Simulation summary

With ωB97M-V/SMD//B3LYP-D4, we obtain for the first transition state in the aqueous cleavage of the Si-Si bond of Si(OH)F-Si on an edge of a ten-atom cage cut from silicon and capped with H, as on a (100) face (a cluster model of silicon) by HF with H3O⁺ (3 further explicit waters, etchant at 1 mol/L, its parts already together, associative path; at this point: Si-F forms and H transfer) a Si-Si Wiberg bond order (bond to the leaving group) of 0.94, an intrinsic atomic orbital charge on the central Si of 1.08 e, an intrinsic atomic orbital charge on the leaving Si of 0.00 e and a Si-F Wiberg bond order (forming bond) of 0.16.
With ωB97M-V/SMD//B3LYP-D4, we obtain for the intermediate in the aqueous oxidation of the Si-Si bond of SiF3-Si(SiH3)2GeH3 (a cluster model of SiGe) by H2O2 (3 further explicit waters, etchant at 1 mol/L, multistep oxidation; at this point: adduct) a Si-Si Wiberg bond order (bond to the leaving group) of 0.83, an intrinsic atomic orbital charge on the central Si of 1.69 e, an intrinsic atomic orbital charge on the leaving Si of -0.24 e and a Si-O Wiberg bond order (new bond) of 0.52.